First-principles data

compound, space group, method, result
tetragonal ScPtAl5, "P4/mmm, no. 123", DFT (r2SCAN), plasma frequency ω_p 5.14 eV; √⟨v_F²⟩ 7.63 ×10⁵ m/s; interconnect figure of merit ρλ 15.0 ×10⁻¹⁶ Ω m²; minimum unscreened plasma frequency 3.85 eV; maximum Drude plasma frequency 5.67 eV; ρλ product along the best axis 12.4 ×10⁻¹⁶ Ω m²
orthorhombic CH3KN2O, "Pbca, no. 61", hybrid DFT (HSE06), computed bandgap 6.06 eV
Li3Y2TiS6, C2/m, DFT (r2SCAN), electric field gradient V_zz at Y 1.17 ×10²¹ V/m²; asymmetry parameter of the electric field gradient at Y 0.60; electric field gradient V_zz at Ti 6.02 ×10²¹ V/m²; asymmetry parameter of the electric field gradient at Ti 0.26; unsigned quadrupole coupling constant (QCC) of Ti 35.9 MHz; maximum titanium nuclear quadrupole resonance (NQR) frequency 7.65 MHz
tetragonal Sr2Pt4CuSn3, "P-4m2, no. 115", DFT (r2SCAN), V/N 22.1 Å³/atom